Simulation summary

We ran HSE06 on LaNb₇O₁₉ in P321 and found that its calculated band gap Eg is 3.60 eV. We ran HSE06 on YO(OH) in P21/m and found that its calculated band gap Eg is 5.78 eV. We ran G0W0 with spin-orbit coupling on In₃GaO₆ in Ia3̄ and found that its calculated band gap Eg is 3.07 eV. When CdAlSbSe in R3m is calculated with HSE06, the calculated band gap Eg is 1.24 eV. We ran DD-RSH-CAM with spin-orbit coupling on Cs₂PtC₂ in P3̄m1 and found that its calculated band gap Eg is 2.16 eV. We ran r²SCAN on Mn₆N in C2/m and found that its calculated band gap Eg is 0.00 eV. When MgSn₂O₅ in Cmcm (start: r²SCAN) is calculated with GW (G0W0@r2SCAN), the calculated band gap Eg is 4.48 eV. We ran HSE06 on Ba₂CdP₂ in Cmc2₁ and found that its calculated band gap Eg is 1.36 eV. When La₁₁In₈Ga₁₂VO₄₈ in C2 is calculated with r2SCANh, the calculated band gap Eg is 3.09 eV. We ran DD-RSH-CAM with spin-orbit coupling on ZnMoTeO₆ in P2₁2₁2 and found that its calculated band gap Eg is 5.13 eV. Experimentally, Sr3Al2O6 (Pa-3) has a band gap of 6.3 eV. When Sr3Al2O6 in P21/c is calculated with HSE06, the calculated band gap Eg is 4.43 eV. When K₃GaS₃ in P2₁/c is calculated with HSE06, the calculated band gap Eg is 3.92 eV.